First-principles data

Within r2SCAN-D4//ωB97X-D3(BJ), electron-impact cracking of SiHFBr2 gas to SiHFBr⁺ + Br + 2e⁻ (remark: not checked against measurements) is found to have a thermochemical threshold energy at 0 K of 12.04 eV.

Within B2GP-PLYP-D3(BJ)//ωB97X-D3(BJ), the gas-phase dissociative electron attachment e⁻ + Mg(OH)(OiPr) → Mg(OiPr) + OH⁻ (remark: not checked against measurements) is found to have a thermochemical threshold energy at 0 K of 2.84 eV.

Within B2GP-PLYP-D3(BJ)//ωB97X-D3(BJ), the gas-phase dissociative electron attachment e⁻ + GaMeI2 → GaMeI + I⁻ (remark: not checked against measurements) is found to have a thermochemical threshold energy at 0 K of 0.21 eV.

Within PBE0-D3(BJ)//ωB97X-D3(BJ), the gas-phase dissociative electron attachment e⁻ + Hguan → guan + H⁻ (parent molecule: N,N'-diisopropyl-N'',N''-dimethylguanidine, guan: the neutral radical of the N,N'-diisopropyl-2-dimethylamidoguanidinato ligand) (remark: not checked against measurements) is found to have a thermochemical threshold energy at 0 K of 3.40 eV.

Within r2SCAN-D4//ωB97X-D3(BJ), the gas-phase ion-pair formation e⁻ + GaMe(NMe2)2 → GaMe(NMe2)⁺ + NMe2⁻ + e⁻ (remark: not checked against measurements) is found to have a thermochemical threshold energy at 0 K of 8.71 eV.

Within CCSD(T)//ωB97X-D3(BJ), the gas-phase dissociative ionization e⁻ + HfCpH3 → HfCpH2 + H⁺ + 2 e⁻ (remark: not checked against measurements) is found to have a thermochemical threshold energy at 0 K of 16.96 eV.

Within r2SCAN-D4//ωB97X-D3(BJ), the gas-phase DEA reaction CoF2 + e⁻ → CoF⁻ + F (remark: not checked against measurements) is found to have a thermochemical threshold energy at 0 K of 3.78 eV.

electron-impact cracking of SrCl2 gas to SrCl⁺ + Cl + 2e⁻ was studied in PBE0-D3(BJ)//ωB97X-D3(BJ) (remark: not checked against measurements), where its thermochemical threshold energy at 0 K equals 10.37 eV.

the gas-phase dissociative electron attachment e⁻ + Nb(NtBu)F3 → NbF3⁻ + NtBu was studied in PBE0-D3(BJ)//ωB97X-D3(BJ) (remark: not checked against measurements; a ground state's spin is unsure), where its thermochemical threshold energy at 0 K equals 4.61 eV.

Within PBE0-D3(BJ)//ωB97X-D3(BJ), the gas-phase DEA reaction WHF3 + e⁻ → WHF2⁻ + F (remark: not checked against measurements; a ground state's spin is unsure) is found to have a thermochemical threshold energy at 0 K of 4.44 eV.

Within B2GP-PLYP-D3(BJ)//ωB97X-D3(BJ), the gas-phase ion-pair formation e⁻ + Si(iPr)Cl2 → Si(iPr)Cl⁺ + Cl⁻ + e⁻ (remark: not checked against measurements) is found to have a thermochemical threshold energy at 0 K of 7.99 eV.

Within PBE0-D3(BJ)//ωB97X-D3(BJ), the gas-phase dissociative ionization e⁻ + Rh(Me-amd)(C2H4)2 → Rh(C2H4)2⁺ + Me-amd + 2 e⁻ (Me-amd: N,N'-dimethylacetamidinato) (remark: not checked against measurements; a ground state's spin is unsure) is found to have a thermochemical threshold energy at 0 K of 10.01 eV.

Within r2SCAN-D4//ωB97X-D3(BJ), dissociative electron attachment to gas-phase SeO2(OH)2 giving SeO(OH)2⁻ (a weakly bound complex of fragments) + O (remark: not checked against measurements) is found to have a thermochemical threshold energy at 0 K of 0.69 eV.

the gas-phase DEA reaction SnH2Cl + e⁻ → SnH2⁻ + Cl was studied in PBE0-D3(BJ)//ωB97X-D3(BJ) (remark: not checked against measurements), where its thermochemical threshold energy at 0 K equals 1.69 eV.

Within PBE0-D3(BJ)//ωB97X-D3(BJ), the gas-phase dissociative electron attachment e⁻ + As(CF3)3 → As(CF3)2⁻ + CF3 (remark: not checked against measurements) is found to have a thermochemical threshold energy at 0 K of 0.02 eV.

Within ωB97M-V//ωB97X-D3(BJ), the gas-phase dissociative electron attachment e⁻ + MoMeF → MoF⁻ + CH3 (remark: not checked against measurements; a ground state's spin is unsure) is found to have a thermochemical threshold energy at 0 K of 1.56 eV.

the gas-phase dissociative ionization e⁻ + Al(OMe)3 → Al(OMe)2 + OCH3⁺ (rearranged) + 2 e⁻ was studied in B2GP-PLYP-D3(BJ)//ωB97X-D3(BJ) (remark: not checked against measurements), where its thermochemical threshold energy at 0 K equals 12.07 eV.

ion-pair production in the gas phase (e + TiF(OH)3 → TiF(OH)2⁺ + OH⁻ + e) was studied in PBE0-D3(BJ)//ωB97X-D3(BJ) (remark: not checked against measurements), where its thermochemical threshold energy at 0 K equals 10.77 eV.

Within B2GP-PLYP-D3(BJ)//ωB97X-D3(BJ), the gas-phase dissociative electron attachment e⁻ + Si(OMe)3(OCH2CF3) → Si(OMe)3⁻ + OCH2CF3 (remark: not checked against measurements) is found to have a thermochemical threshold energy at 0 K of 4.14 eV.

Within CCSD(T)//ωB97X-D3(BJ), the gas-phase dissociative ionization e⁻ + 1,3-C4F6 → CF2CFCCF2⁺ + F + 2 e⁻ (parent molecule: hexafluoro-1,3-butadiene) is found to have a thermochemical threshold energy at 0 K of 13.05 eV.

Within r2SCAN-D4//ωB97X-D3(BJ), neutral loss of CO on electron ionization of gaseous HfCl4(CO) (products: HfCl4⁺ + CO + 2 e⁻) (remark: not checked against measurements) is found to have a thermochemical threshold energy at 0 K of 11.48 eV.

the gas-phase dissociative ionization e⁻ + triaz → (CH3)2CHNNN⁺ + iPr + 2 e⁻ (parent molecule: the neutral radical of the 1,3-diisopropyltriazenido ligand) was studied in r2SCAN-D4//ωB97X-D3(BJ) (remark: not checked against measurements), where its thermochemical threshold energy at 0 K equals 9.74 eV.

the ionizing collision of an electron with a free TaH2 molecule producing TaH + H⁺ + 2e was studied in PBE0-D3(BJ)//ωB97X-D3(BJ) (remark: not checked against measurements; a ground state's spin is unsure), where its thermochemical threshold energy at 0 K equals 16.59 eV.

Within B2GP-PLYP-D3(BJ)//ωB97X-D3(BJ), the electron-impact cleavage of gaseous [MgBr2]2 into the monomer cation MgBr2⁺, a neutral MgBr2 monomer and 2 outgoing electrons (remark: not checked against measurements) is found to have a thermochemical threshold energy at 0 K of 12.12 eV.

the ionizing collision of an electron with a free MnO2 molecule producing MnO + O⁺ + 2e was studied in B2GP-PLYP-D3(BJ)//ωB97X-D3(BJ) (remark: not checked against measurements; spin-contaminated), where its thermochemical threshold energy at 0 K equals 17.95 eV.

Within r2SCAN-D4//ωB97X-D3(BJ), the gas-phase dissociative ionization e⁻ + CuF(vtms) → Cu(vtms)⁺ (rearranged) + F + 2 e⁻ (vtms: vinyltrimethylsilane) (remark: not checked against measurements) is found to have a thermochemical threshold energy at 0 K of 11.44 eV.

Within r2SCAN-D4//ωB97X-D3(BJ), the gas-phase dissociative electron attachment e⁻ + ZnH(NMe2) → Zn(NMe2) + H⁻ (remark: not checked against measurements) is found to have a thermochemical threshold energy at 0 K of 2.72 eV.

Within ωB97M-V//ωB97X-D3(BJ), the formation of the CO⁺/RuH2⁻ ion pair in electron collisions with free RuH2(CO) molecules (remark: not checked against measurements) is found to have a thermochemical threshold energy at 0 K of 15.35 eV.

Within r2SCAN-D4//ωB97X-D3(BJ), neutral loss of CO on electron ionization of gaseous Ir(CO)(PH3) (products: Ir(PH3)⁺ + CO + 2 e⁻) (remark: not checked against measurements) is found to have a thermochemical threshold energy at 0 K of 10.13 eV.

the gas-phase dissociative electron attachment e⁻ + SiH2(OEt) → SiH(OEt)⁻ + H was studied in CCSD(T)//ωB97X-D3(BJ) (remark: not checked against measurements), where its thermochemical threshold energy at 0 K equals 1.94 eV.

Within r2SCAN-D4//ωB97X-D3(BJ), the reaction SnOCl2(g) + e⁻ → SnCl2(g) + O⁻(g) (remark: not checked against measurements) is found to have a thermochemical threshold energy at 0 K of 0.95 eV.

Within PBE0-D3(BJ)//ωB97X-D3(BJ), the ionizing collision of an electron with a free RuOBr3 molecule producing RuBr3 + O⁺ + 2e (remark: not checked against measurements) is found to have a thermochemical threshold energy at 0 K of 17.92 eV.